Task: estimate the PBE0-D3(BJ)//ωB97X-D3(BJ) result for the gas-phase ion-pair formation e⁻ + TeMeCl → TeCl⁻ + CH3⁺ + e⁻ (remark: not checked against measurements).
Answer: thermochemical threshold at 0 K 9.95 eV

Q: What does HSE06 on r²SCAN geometries give for an O atom (bonded to 3 Ga; 3.54 Å from the defect) at interstitial H (charge -1; as H on metal; nearest metals Ga at 1.5 Å, Ga at 2.9 Å, Ga at 2.9 Å, Ga at 3.0 Å and Ga at 3.3 Å) in amorphous Ga2O3 (remark: such values missed their lab check; a learned potential made the glass; usually not the lowest form at this charge)?
A: The ¹⁷O quadrupolar coupling constant C_Q is 6.11 MHz.

Q: What does harmonic transition-state theory on r²SCAN+rVV10//rev-vdW-DF2 give for the reaction cyclo[CH2CHCHCHCHCH]* → C6H6* + H* on Si-terminated C49-TiSi2(021) (axes a < c < b) (remark: the same calculation in rev-vdW-DF2 missed its lab check on barriers)?
A: The log10(k_rev/s⁻¹) at 300 °C, per site at unit coverages is 2.1.

Task: estimate the r²SCAN result for Cu on Ga's site at the Ga core of the 30° Shockley partial in GaAs (space group F-43m) (Burgers vector 1/6⟨112⟩, line along ⟨110⟩, glide plane (111), core structure: glide set, with its core atoms paired along the line, one defect per 16.0 Å of line).
Answer: nearest-neighbour distance of Cu in the bulk, charge state -2 2.35 Å and Löwdin charge of Cu in the bulk, charge state -2 0.74 e

Q: What does HISS give for a Te-on-O substitution in m-HfO2 (O site type: 4 × Hf at mean 2.20 Å, spin polarization 1 μB at q = +5 and 0 μB at q = +4, metastable minimum used for q = +4) (remark: it has rearranged away from the named sites; one charge is never the lowest (negative U); an unsure charge correction; the host also self-traps holes; such values missed their lab check)?
A: The vertical PL energy, valence band hole captured by the defect at q = +4 is 0.61 eV and the E_opt (vertical), hole photoionization to the valence band from charge +5 is 2.61 eV.

Task: estimate the HSE06 on r²SCAN geometries result for an In atom (bonded to 5 O; 3.64 Å from the defect) at an O vacancy (charge 0; the missing O was bonded to 4 In; nearest metals In at 1.9 Å, In at 2.1 Å, In at 2.2 Å, Ga at 3.3 Å and In at 3.6 Å) in a-InGaO (In:Ga = 1:2) (remark: such values missed their lab check, which had only other elements; a learned potential made the glass).
Answer: ¹¹⁵In quadrupolar coupling constant C_Q 120 MHz

Task: estimate the HSE result for the F–vacancy complex (F_O–V_Si) in alpha-quartz SiO2 (charge 0, spin 1/2, about C1 symmetry, nucleus: O with 1 Si at 1.65 Å, with the most spin).
Answer: ¹⁷O HFC principal value A_ii (lowest in magnitude) 95.7 MHz, intermediate-magnitude principal value of the ¹⁷O hyperfine tensor 97.6 MHz, ¹⁷O A-tensor eigenvalue of largest magnitude -308 MHz and core correction A_1c to the ¹⁷O Fermi-contact hyperfine coupling 113 MHz

Q: What does r²SCAN+rVV10 give for the perovskite compound BaSnO3 (biaxially strained (001) film, ε = -1%, space group P4/mmm) (remark: not checked against measurements; functionals give different space groups)?
A: The ECoN(Sn) is 6, the greatest distance of any Sn atom from its ideal site is 0.00 Å and the greatest distance of any O atom from its ideal site is 0.00 Å.

Q: What does ωB97M-V//ωB97X-D3(BJ) give for gaseous MoMe6 (name: hexamethylmolybdenum)?
A: The ΔE for relaxation of the cation from the neutral geometry to a weakly bound fragment complex is -3.30 eV and the change in anion energy upon geometry optimization from the neutral structure is -0.65 eV.

Task: estimate the r²SCAN+rVV10 result for the reaction GeH4(g) → GeH3* + H* (dissociative adsorption) at the two atoms of one dimer (bare Si and bare Si) on adsorbate-free Si0.75Ge0.25(001)-(2×1) (2.41 nm² supercell) (remark: not checked against measurements; one random arrangement of the alloy).
Answer: ΔE_ads before reaction (negative if bound) -0.57 eV and energy of the product relative to the separated reactants -2.36 eV

Q: What does a collision-limit estimate on CCSD(T)//PBE0-D3(BJ) give for the gas-phase reaction PMe2(NHMe) → PMe2 + NHMe (remark: not checked against measurements)?
A: The upper limit of log10 k∞ (k∞ in s⁻¹) at 200 °C is -15.4, the upper limit of log10 k∞ (k∞ in s⁻¹) at 300 °C is -9.4 and the upper limit of log10 k∞ (k∞ in s⁻¹) at 400 °C is -5.2.

Q: What does RPBE//r²SCAN+rVV10 give for the reaction HCl(g) → HCl(surface, split or whole) on restructured a-Al2O3 with OH groups after adsorption of 3.6 HCl molecules per nm² (1.11 nm² supercell) (remark: not checked against measurements; a rebuilt layer, which a real surface needn't reach; one patch of a glass that a learned potential made)?
A: The avg. reaction energy, zero to current coverage is -0.62 eV and the mean reaction energy between 1.8 nm⁻² and this coverage is -0.45 eV.

Task: estimate the GGA-PBEsol result for homoepitaxial Ir cluster of 2 atoms on Ir(111) (unreacted adsorbed state) (remark: the same calculation in r2SCAN+rVV10 missed its lab check).
Answer: energy of the heaped or upright form less the flat-lying form 2.42 eV

Q: What does ωB97M-V//ωB97X-D3(BJ) give for the gas-phase dissociation CCl2I → CClI + Cl (remark: not checked against measurements)?
A: The bond dissociation energy (BDE) at 0 K is 3.04 eV.

Task: estimate the PBEsol (partly with r²SCAN force constants) + T-matrix and Boltzmann transport result for a Ca-on-Sn substitution in rutile SnO2 (direction-averaged, q = -2, n_def = 1e20 cm⁻³, carrier-phonon scattering not included) (remark: the same calculation in r2SCAN missed its lab check on dopants that give free carriers; the defect's scattering is probably a little low).
Answer: κ_lat(200 K) 46.8 W m⁻¹ K⁻¹, κ_lat(400 K) 23.0 W m⁻¹ K⁻¹ and κ_lat(600 K) 15.2 W m⁻¹ K⁻¹

Task: estimate the PBEsol on r²SCAN geometries result for Cu dopant at an Ti lattice site, cation-plane coherent TB on (111), in cubic titanium nitride (TiN) (space group #225) (remark: not checked against measurements; the reference site may not be converged).
Answer: segregation energy at the site closest to the fault plane (negative = bound) 0.233 eV and minimum segregation energy among sites near the fault, negative if attractive 0.025 eV

Q: What does PBEsol on HSE06 geometries give for interstitial Nb in diamond cubic Si (space group Fd-3m) (charge +1, spin 1, about C3v symmetry, nucleus: Si with 4 Si at 2.35 to 2.44 Å and 1 Nb at 2.75 Å, 2.75 Å from the atom with the most spin, mean of 3 alike) (remark: sensitive to the k-mesh; the isotropic part lacks core polarization)?
A: The isotropic hyperfine interaction with the ²⁹Si nucleus is -3.04 MHz and the axial component b of the ²⁹Si hyperfine tensor (A∥ = a + 2b) is -5.15 MHz.

Task: estimate the HSE06 on r²SCAN geometries result for an O atom (bonded to 1 In and 2 Ga; 3.93 Å from the defect) at an O vacancy holding one H (charge +1; as H on metal; the missing O was bonded to 3 In and 1 Zn; nearest metals In at 1.9 Å, In at 2.2 Å, In at 2.3 Å, Ga at 3.5 Å and Zn at 3.5 Å) in non-crystalline In–Ga–Zn oxide with [In]:[Ga]:[Zn] = 2:1:1 (remark: such values missed their lab check; a learned potential made the glass; includes a lasting rearrangement of the glass).
Answer: ¹⁷O quadrupolar coupling constant C_Q 5.93 MHz

Q: What does RPBE//rev-vdW-DF2 give for the reaction Ru(EtCp)(dmpd)(g) + 28 N2O(g) → Ru(s) + 14 CO2(g) + 10 H2(g) + 28 N2(g) (dmpd: 2,4-dimethylpentadienyl) (remark: this method missed its lab check, putting depositions too far uphill)?
A: The electronic energy change of the reaction, ΔE is -65.03 eV, the Gibbs free energy of reaction at 200 °C and 1 bar partial pressure of each gas is -83.37 eV, the Gibbs free energy of reaction at 300 °C and 1 bar partial pressure of each gas is -86.56 eV and the Gibbs free energy of reaction at 400 °C and 1 bar partial pressure of each gas is -89.82 eV.

Q: What does HSE06-D3(BJ)//r²SCAN+rVV10 with a CCSD(T) cluster correction give for the reaction GeH4(g) → GeH3* + H* (dissociative adsorption; GeH3 goes to the Si atom and H to the Ge atom) at two bonded surface atoms (bare Si and bare Ge) on otherwise H-passivated Si(110) surface (1.25 nm² supercell) (remark: not checked against measurements)?
A: The ΔE_ads before reaction (negative if bound) is -0.33 eV.

Task: estimate the PBE0-D3(BJ) result for gaseous AsH2(SiH3).
Answer: coordination bond length As-H, central atom to ligand 1.519 Å, coordination bond length As-Si, central atom to ligand 2.365 Å, IAO atomic charge at the As centre -0.07 e and QTAIM charge on the central As 0.10 e

Q: What does r²SCAN+rVV10 give for one CH4 molecule in H-free a-SiO_xC_y with 9 at.% C (cell composition Si42C10O64) (lowest-energy interstitial site of one cell, centre 3.49 Å from the nearest pristine host atom, shortest contact with the host H···O 2.76 Å) (remark: not checked against measurements; the glass is a bond-switching model)?
A: The binding energy of the dissolved species in the host (free gas as zero, negative if bound) is -0.36 eV and the ΔZPE of dissolution is 0.03 eV.

Q: What does r²SCAN give for an O atom (bonded to 1 In, 1 Ga and 1 Zn; 2.79 Å from the defect) at an O vacancy holding one H (charge -1; as H on metal; the missing O was bonded to 2 Ga and 1 Zn; nearest metals Zn at 1.2 Å, Ga at 1.8 Å, Ga at 2.2 Å, Zn at 3.1 Å and Zn at 3.6 Å) in non-crystalline In–Ga–Zn oxide with [In]:[Ga]:[Zn] = 1:3:2 (remark: not checked against measurements; a learned potential made the glass; metals trap two of the electrons, and in HSE06 such forms are almost never as stable as charge +1; includes a lasting rearrangement of the glass; without the cell's charged background, about 0.2 eV higher per unit of positive charge; with the core hole its sign may differ)?
A: The initial-state O 1s core-level shift (CLS) from the mean O binding energy in the defect-free film is -0.25 eV and the initial-state chemical shift of the O 1s XPS binding energy from the same atom's defect-free value is -0.02 eV.

Task: estimate the rev-vdW-DF2 result for MoCl4 adsorbed on the Mo(111) surface (remark: some starts fell apart, so it may be short-lived).
Answer: vibrational zero-point energy change accompanying adsorption 0.02 eV, Bader net charge Q_ads -1.48 e, work-function difference between the surface with and without the adsorbate, one adsorbate per 1.2 nm² 0.36 eV and maximum harmonic vibrational wavenumber of the adsorbate 299 1/cm

Task: estimate the ωB97M-V//ωB97X-D3(BJ) result for gaseous PdCp (name: (cyclopentadienyl)palladium) (remark: not checked against measurements).
Answer: vertical photodetachment energy of the anion in its rearranged form 1.63 eV

Q: What does RPBE give for sulfur at an asymmetric Σ75 (3 -4 0)/(2 -11 10) grain boundary with a misorientation of 52.2° in CsCl-type NiAl (lowest-energy configuration found, 3.25 solute atoms/nm²) (remark: not checked against measurements; the solute changed the boundary's structure)?
A: The mean segregation energy per solute atom (segregated state minus most stable site in bulk NiAl) is -4.01 eV.

Q: What does r²SCAN give for the Σ9 (114)[1-10] symmetric tilt grain boundary in bcc V?
A: The minimum V-V internuclear distance is 2.19 Å.

Q: What does RPBE-D3//r²SCAN+rVV10 give for atomic O adsorbed on GaN(0001), with NH2 on three in four of the top Ga atoms and NH3 on the rest (coverage 0.95 per nm²) (remark: not checked against measurements; the slab has an unscreened polarization field)?
A: The E_ads (negative for stable adsorption) is -2.90 eV and the energy of adsorption from half an isolated O2 molecule is -0.01 eV.

Task: estimate the ωB97M-V//ωB97X-D3(BJ) result for the gas-phase dissociation WCl5(OH2)⁻ → WCl4(OH2) + Cl⁻ (remark: not checked against measurements).
Answer: ΔE of dissociation at 0 K 2.50 eV

Q: What does LAK on r²SCAN geometries give for an O atom (bonded to 1 In, 1 Ga and 1 Zn; to 2 In, 1 Ga and 1 Zn without the defect; 2.57 Å from the defect) at an O vacancy holding one H (charge -1; as H on metal; the missing O was bonded to 3 In and 1 Ga; nearest metals Ga at 2.0 Å, Ga at 2.2 Å, In at 2.3 Å, In at 2.3 Å and In at 2.9 Å) in amorphous InGaZnO4 (remark: such values missed their lab check; a learned potential made the glass; metals trap two of the electrons, and in HSE06 such forms are almost never as stable as charge +1; includes a lasting rearrangement of the glass)?
A: The ¹⁷O quadrupolar coupling constant C_Q is 4.69 MHz.

Q: What does r²SCAN with semicore states give for an O atom (bonded to 2 In, 1 Ga and 1 Zn at 1.88 to 2.23 Å) in non-crystalline In–Ga–Zn oxide with [In]:[Ga]:[Zn] = 2:1:2 (pristine, quenched model 3) (remark: such values missed their lab check; a learned potential made the glass)?
A: The ¹⁷O quadrupolar coupling constant C_Q is 4.44 MHz.

Task: estimate the scalar-relativistic r²SCAN result for an isolated pair of neutral Zn and Nb atoms (lowest electronic state found, the interaction energy over the bare nuclei's repulsion) (remark: not checked against measurements).
Answer: Coulomb screening factor for atoms 0.3 Å apart 0.134, Coulomb screening factor for atoms 0.35 Å apart 0.105, Coulomb screening factor for atoms 0.4 Å apart 0.0833, Coulomb screening factor for atoms 0.45 Å apart 0.0668, Coulomb screening factor for atoms 0.5 Å apart 0.0545 and Coulomb screening factor for atoms 0.6 Å apart 0.0356